1. CoVO(AsO4) (C2/c, no. 15): HSE06 ΔEf -1.84 eV/atom
2. Gd3Mg4Ag2 (P-6): PBE ΔEf -0.19 eV/atom
3. InBi (F-43m): r2SCAN ΔEf -0.09 eV/atom
4. EuCd2 (Imma, no. 74): r2SCAN ΔEf -0.38 eV/atom
5. PCl4 (Cm): r2SCAN+D4 ΔEf -0.78 eV/atom
6. KMg4As3 (P4/mmm): r2SCAN+rVV10 ΔEf -0.78 eV/atom
7. BaWON2 (Amm2, no. 38): r2SCAN ΔEf -1.52 eV/atom
8. ScBeP (P6_3/mmc, no. 194): r2SCAN ΔEf -1.02 eV/atom
9. tantalum tetrachloride (TaCl4) (C2/m, no. 12): r2SCAN ΔEf -1.57 eV/atom [experimental value: formation enthalpy -705 kJ/mol (monoclinic, 298 K)]
10. LaIr2Si2 (I4/mmm): PBE ΔEf -1.04 eV/atom
11. zinc hydroxyfluoride (Zn(OH)F) (P2_1, no. 4): r2SCAN ΔEf -1.74 eV/atom
12. CsCaBr2Cl (P4/mmm, no. 123): r2SCAN+rVV10 ΔEf -2.40 eV/atom